Simulation summary

BEEF-vdW predicts that Fe7Ga3 (C2/m) has a total magnetic moment per atom of 1.59 Bohr magnetons per atom.
HSE gives PbSe2 (I4/mcm, #140) a calculated width of the largest electronic gap close to E_F of 0.267 eV and a calculated occupied-unoccupied gap of 0.267 eV.
GGA-PBEsol gives NbTi2Ge6 (C222, #21) a density of states within about 0.2 eV of the Fermi energy of 0.349 states/eV per atom, an arithmetic mean of the Voigt and Reuss shear moduli of 108.7 GPa, an isotropic Young's modulus in the Voigt–Reuss–Hill (VRH) scheme of 258.6 GPa, a Voigt-Reuss-Hill Poisson ratio ν_VRH of 0.190, a polycrystalline P-wave velocity of 6.197 km s⁻¹ and a transverse acoustic velocity v_T in polycrystalline form of 3.836 km s⁻¹.
DD-RSH-CAM gives In substituting for Sn in ZrSnBr6 (C2/m, #12) (1 in 4) a calculated occupied-unoccupied gap of 1.145 eV, a total magnetization of the cell of 1 Bohr magnetons and a maximum atom-resolved spin moment of 0.338 Bohr magnetons.
optB88-vdW predicts that a (10-10) slab of Al3NbTi2 (P-3m1, #164) (7.8 Å film) has a vacuum work function of 3.84 eV.
r²SCAN0 predicts that Pt5Ti5Ge2Si3 (Imm2, #44) has a calculated width of the largest electronic gap close to E_F of 2.558 eV and a calculated occupied-unoccupied gap of 2.558 eV.
HSE predicts that Zn substituting for Al in AlIn2ScN4 (R3m, #160) (1 in 4) has a calculated width of the largest electronic gap close to E_F of 2.088 eV, a calculated occupied-unoccupied gap of 0.000 eV, a total magnetization of the cell of 1 Bohr magnetons and a maximum atom-resolved spin moment of 0.212 Bohr magnetons.
HSE12 predicts that TiZr2N3 (P-62c, #190) has a calculated band gap of 0.00 eV.
HISS predicts that a (11-20) slab of Sc2AsSe (R-3m, #166) (5.7 Å film) has a density of states within about 0.2 eV of the Fermi energy of 0.317 states/eV per atom.
r²SCAN predicts that Mo substituting for W in RhWNb6 (Pm-3, #200) (1 in 4) has a density of states within about 0.4 eV of the Fermi energy of 0.942 states/eV per atom.
HSE03 gives CoMnTiGe (F-43m, #216) a calculated band gap of 1.00 eV.
PET-OMat-S (machine-learned potential) gives neutral antisite Sb on the As sublattice (site 4 of 5) in Al8PAs5Sb2 (Pm, #6) (48-atom cell, from the pure elements) a formation energy E_f of 0.76 eV.
LDA predicts that a (001) film of Fe4Al3 (about 10 Å thick ({100} on the underlying cubic axes)) has a density of states within about 0.2 eV of the Fermi energy of 0.844 states/eV per atom, a spin polarization around the Fermi energy of -10.99 % and a maximum atom-resolved spin moment of 1.852 Bohr magnetons.
r²SCAN predicts that a neutral Sc vacancy (site 2 of 3) in Sc5ZrSb6 (C2/m) (48-atom cell) has a density of states within about 0.4 eV of the Fermi energy of 0.223 states/eV per atom.
GGA-PBEsol predicts that Ga2Al2As3Bi (Cm, #8) has a calculated band gap of 0.00 eV.
r²SCAN+SOC predicts that Ge substituting for Ga (next to 6 Ga, 3 Nb and 3 V) in Ga2VNb3C2 (P3m1, #156) (1 in 8) (remark: doubtful: it includes the strain energy of another functional's geometry) has an energy of substitution of 0.09 eV.
r²SCAN+D3(BJ) predicts that TaRu3Si2 (P4/mmm) (remark: doubtful: the average over energy may be far from the value at the Fermi level itself, and can even change the other way) has a density of states within about 0.4 eV of the Fermi energy of 0.496 states/eV per atom.
MACE-MPA-0 (machine-learned potential) predicts that In2Au3Pd2 (C2/m, #12) has a formation enthalpy of -0.30 eV atom⁻¹.
GGA-PBEsol predicts that a neutral La-on-In antisite in LaAg3In2 (P63/mmc) (36-atom cell) has a density of states within about 0.4 eV of the Fermi energy of 0.415 states/eV per atom.
GGA-PBEsol gives a (110) slab of Al2CuNi (Fm-3m, #225) (4.1 Å film) (remark: doubtful) a vacuum work function of 4.76 eV.
HSE predicts that a (001) slab of BiAuO2 (P2_1/m, #11) (11.8 Å film) has a calculated band gap of 2.46 eV.
MS1 gives a (0001)-oriented film of Hf2Se (about 12 Å thick, with Zr for the outermost Hf) a vacuum work function of 4.08 eV.
SevenNet-0 (machine-learned potential) predicts that Re substituting for Ta in TaLaBa2O6 (R-3, #148) (1 in 4) has an energy of substitution of 5.31 eV.
GGA-PBEsol predicts that Cd3S2Se (Fdd2, #43) has a formation enthalpy of -0.62 eV atom⁻¹.
r²SCAN+SOC gives As substituting for Cd in SnCdCu2Te4 (I-42m, #121) (1 in 4) (remark: doubtful: it includes the strain energy of another functional's geometry) an energy of substitution of 2.27 eV.
SevenNet-0 (machine-learned potential) predicts that Nb4WMo5 (P4/mmm) has an arithmetic mean of the Voigt and Reuss shear moduli of 30.70 GPa, an isotropic Young's modulus in the Voigt–Reuss–Hill (VRH) scheme of 88.13 GPa, a c11 of 283.0 GPa, a c12 of 206.6 GPa, a c13 of 196.9 GPa and a c33 of 276.2 GPa.
HSE12 predicts that Tl2ZrBr6 (C2/m) has a conduction-band effective mass of 1.54 m_e.
HISS+SOC gives the (10-10) surface of CaLa2ZrO6 (R-3) (3.4 Å film) an electron affinity χ of 1.34 eV.
N12 gives Pt substituting for Pd (site 1 of 3) in NiPd3 (C2/m, #12) (1 in 24) a density of states within about 0.4 eV of the Fermi energy of 1.591 states/eV per atom, a spin polarization around the Fermi energy of -36.60 %, a total magnetization of the cell of 12.09 Bohr magnetons and a maximum atom-resolved spin moment of 0.752 Bohr magnetons.
r²SCAN+rVV10 predicts that a neutral Ga-on-Fe antisite (14-fold site) in Fe8Ga (I4/mmm) (27-atom cell) has a density of states within about 0.4 eV of the Fermi energy of 0.595 states/eV per atom, a spin polarization around the Fermi energy of -42.93 %, a total magnetization of the cell of 59.85 Bohr magnetons and a maximum atom-resolved spin moment of 2.805 Bohr magnetons.
r²SCAN gives LaCaSi2 (Cmcm, #63) a density of states within about 0.2 eV of the Fermi energy of 0.484 states/eV per atom.
WC predicts that a neutral La-on-Ba antisite in BaLa3Ag4 (P4/mmm) (32-atom cell) has a density of states within about 0.4 eV of the Fermi energy of 1.056 states/eV per atom.